PBEsol ΔSCF on r2SCAN+rVV10 geometries run on (0001) surface of β-Si3N4 with NH2 and NH coverages of 6.0 and 6.0 nm⁻², surface N atom (bonded to H and Si, and to Si of the adsorbate; 0.1 Å below the adsorbate-free surface's top heavy atom) beside the adsorbed product of the step N-H* + N-SiHCl2* → (N)2SiHCl* + HCl (earlier: SiHCl3 binds at N-H and loses Cl as HCl), coverage 0.67 × 10¹⁴ cm⁻² (remark: its lab check passed, but had no case like this; the product may have lower forms) finished: N 1s core ionization energy (relative to the vacuum level of the surface with no adsorbate, calibrated using one experimental peak) = 401.36 eV, XPS chemical shift of N 1s from the substrate component = 0.80 eV